- Mo diffusing along the Rh(111)/TiN(111) CSL interface (N termination), 16:13 supercell match, relative rotation 13.9°, with the strain (-0.4% and -0.4%) applied to TiN: RPBE (remark: the same calculation in r2SCAN missed its lab check; an idealized interface) energy of substitutional Mo above the most favourable Mo configuration there 0.00 eV, energy of substitutional Mo paired with an Rh-site vacancy, relative to the lowest-energy Mo state there 0.32 eV